DFT results

K3HCl2 (P-3m1), +0.75% uniaxial strain along [11-20] | r2SCAN | unit-cell parameter a: 4.321 Å | lattice constant c: 10.60 Å | D$_{calc}$: 1.824 g/cm^3 | average nearest-neighbor distance: 3.027 Å | smallest first-neighbour distance of chlorine: 3.117 Å | largest Cl–ligand distance in the first coordination shell: 3.121 Å
Al$_3$Rh$_2$Mo (P4/mmm) | SCAN (remark: doubtful: it includes the strain energy of another functional's geometry) | formation energy: -0.9 eV atom⁻¹
AlTlBi2 (I-42d) | r2SCAN+SOC | theoretical E$_g$: 0.0 eV
BTe (P-3m1) | rev-vdW-DF2 (remark: without LO-TO splitting) | highest-frequency Γ mode without LO–TO splitting: 990 cm-1
BaOCl (C2/m) | HSE06+BSE | E$_B$ of the lowest-lying direct exciton: 2.503 eV
rock-salt ScSe (Fm-3m), -2% biaxial strain in the (001) plane | r2SCAN | theoretical E$_g$: 0.0 eV
Mg$_4$Na$_2$Cs$_2$AsP$_3$ (I4mm) | PBEsol | direction-averaged hole mass m$_h$ (harmonic mean): 0.640 mₑ | G$_{Hill}$: 12.66 GPa | VRH Young's modulus: 32.02 GPa | highest Γ-point phonon frequency of the simulation cell: 366.4 cm-1 | excess enthalpy over a mechanical mixture of P4mm CsNaMg$_2$P$_2$ and P4mm CsNaMg$_2$As$_2$: -3.471 meV/atom | ν$_{VRH}$: 0.265
cubic ZnSe, ε_[110] = +0.75%, uniaxial | CHGNet 0.3.0 (machine-learned potential) | E(ε) − E(0): 0.152 meV/atom | uniaxial stress (tension positive): 0.264 GPa
InMn (P6/mmm), ε_[11-20] = -2%, uniaxial | MS1 | magnetic moment per atom: 1.8 Bohr magnetons per atom
SnIn$_2$Au (I-4m2) | r2SCAN | theoretical E$_g$: 0.0 eV
AlZn$_2$Ca (R-3m), constrained to the CaCu$_2$Al lattice | LDA | DOS within ~0.2 eV of E$_F$: 0.447 states/eV per atom | average Fermi velocity: 6.869 10⁵ m/s
HfSnO$_3$ (P2$_1$/m) | PBEsol | direction-averaged hole mass m$_h$ (harmonic mean): 1.021 mₑ | G$_{Hill}$: 54.77 GPa | VRH Young's modulus: 136.9 GPa | ν$_{VRH}$: 0.250 | v$_L$ (polycrystal): 4.521 km s⁻¹
Ga$_3$InP$_2$Sb$_2$ (C2) | PBEsol | bulk elastic modulus: 62 GPa
La$_2$SeO$_5$ (Aem2), 8 GPa | r2SCAN+D3(BJ)-ATM | mean high-frequency relative permittivity: 3.981 | directionally averaged long-wavelength refractive index: 1.995
CaOs2As2 (I4/mmm) | PBEsol (remark: without LO-TO splitting) | highest-frequency Γ mode without LO–TO splitting: 277 cm-1
Al$_7$Ag (P2/m) | HSE06 (remark: without LO-TO splitting) | highest-frequency Γ mode without LO–TO splitting: 320 cm-1
LiCsTeBr$_5$Cl (P1) | PBEsol | static ε$_r$: 9
Al$_4$InAs$_2$P$_3$ (R3m) | GFN1-xTB (tight binding) | lowest ω$_{opt}$(Γ) (< 0 if imaginary): 35.64 cm-1
YHfP2 (C2/m) | r2SCAN | DOS within ~0.4 eV of E$_F$: 0.332 states/eV per atom
InAlCd$_4$Sr$_2$Si$_2$ (C2) | r2SCAN (remark: without LO-TO splitting) | highest-frequency Γ mode without LO–TO splitting: 311 cm-1
CuAuSrSi$_2$ (I-4m2) | PET-OMAD-S (machine-learned potential) | cell volume per atom: 18 A^3/atom
rutile HfO$_2$ | HSE06+BSE | E$_B$ of the lowest-lying direct exciton: 0.422 eV | refractive index at 589 nm including excitonic effects: 2.155; vs experiment: HfO2 (phase not stated): refractive index = 1.95 (infrared)
BiSbIn$_2$O$_6$ (Pmn2$_1$), ε_[001] = +1%, uniaxial | r2SCAN | lowest ω$_{opt}$(Γ) (< 0 if imaginary): 74.81 cm-1 | mean high-frequency relative permittivity: 5.546 | directionally averaged long-wavelength refractive index: 2.355
Cr$_2$Ta (Fd-3m) | LAK | DOS within ~0.2 eV of E$_F$: 0.773 states/eV per atom
GaScCu$_2$S$_4$ (I-4) | PBEsol (remark: doubtful) | direction-averaged hole mass m$_h$ (harmonic mean): 2.612 mₑ
AuCd$_5$Pd$_2$ (Cmmm) | PET-MAD-S 1.6 (machine-learned potential) | bulk elastic modulus: 97 GPa
Bi$_2$PtPdSr$_2$ (Pc) | PBEsol (remark: without LO-TO splitting) | highest-frequency Γ mode without LO–TO splitting: 178 cm-1
AlSc$_2$N$_3$ (C2/m) | PBEsol | theoretical minimum vertical band gap: 1.239 eV
In$_2$LaNaCl$_6$ (R3) | PBEsol | formation energy: -1.6 eV atom⁻¹
K$_4$H$_2$O$_2$BrCl (Pm) | PBEsol+D3(BJ) | conduction-band effective mass: 0.42 mₑ
WAg5 (R32) | EAM (force field) | lowest ω$_{opt}$(Γ) (< 0 if imaginary): 68.56 cm-1
Pt$_2$TiS$_2$Se$_4$ (P3m1), ε$_{biax}$ = -1.5% in the (0001) plane | LDA | cell volume per atom: 19 A^3/atom